Computed values

| compound | symmetry | case | functional | remark | result |
|---|---|---|---|---|---|
| Hf4MgN2Te | P-6m2 | - | AM05 | - | D(E) averaged from about 0.2 eV below to about 0.2 eV above EF 0.470 states/eV per atom |
| In2 Se1 Sn1 | Amm2 | - | DFT (r2SCAN) | doubtful | D(E) averaged from about 0.4 eV below to about 0.4 eV above EF 0.284 states/eV per atom |
| Pb2SiC | R3m | at 0.5 GPa | DFT (r2SCAN) | - | ΔV/V -0.874 % |
| C4 Ge5 Si7 | Pm | +1% uniaxial strain along [001] | optPBE-vdW | - | D(E) averaged from about 0.4 eV below to about 0.4 eV above EF 0.081 states/eV per atom |